Computed values

With DD-PBE0 on HSE06 geometries, we obtain for a defect pair of a N dopant on an O site and a N dopant on an O site in bixbyite In2O3 (charge +2, spin 1, about C2 symmetry, nucleus: In with 4 O at 2.10 to 2.14 Å and 2 N at 2.25 Å, 2.25 Å from the atom with the most spin) an indium-115 quadrupole coupling constant eQV_zz/h of 203 MHz and a spin density integrated over the atom's Voronoi cell of 0.018 electrons.
Calculations on a defect pair of a Li dopant on a Zn site and a Li dopant on a Zn site in InGaZnO4 (P2/m, No. 10) (Ga and Zn ordered in rows, charge -1, spin 1/2, about Cs symmetry, nucleus: In with 6 O at 2.14 to 2.26 Å, 3.06 Å from the atom with the most spin) with HSE yield an indium-115 quadrupole coupling constant eQV_zz/h of 221 MHz, an EFG asymmetry parameter η of 0.56, a spin density integrated over the atom's Voronoi cell of -0.002 electrons, a local s-channel spin population (PAW-sphere projection) of -0.001 electrons and a local p-channel spin population (PAW-sphere projection) of -0.002 electrons.